formula	symmetry	case	theory	remark	isotropic ⁹¹Zr hyperfine coupling a [MHz]
ordered Hf0.5Zr0.5O2	Pc	La–La complex (La_Zr–La_Zr), polar orthorhombic phase, Hf and Zr in alternate (001) planes, charge -1, spin 1/2, about C1 symmetry, nucleus: Zr with 7 O at 2.02 to 2.28 Å, 2.12 Å from the atom with the most spin	r2SCAN on HSE06 geometries	this charge is never the stable one; the isotropic part is numerically unsure by about 3 MHz; the isotropic part lacks core polarization; in a test radical the isotropic part was over 25% off the all-electron value	12.5
monoclinic ZrO2	P21/c	S on O's site, charge +1, spin 1/2, on the O site with 3 Zr at a mean 2.09 Å, about C1 symmetry, nucleus: Zr with 6 O at 2.06 to 2.27 Å and 1 S at 2.45 Å, 2.45 Å from the atom with the most spin	PBEsol on HSE06 geometries	this charge is never the stable one; the isotropic part is numerically unsure by about 3 MHz; the isotropic part lacks core polarization	-5.76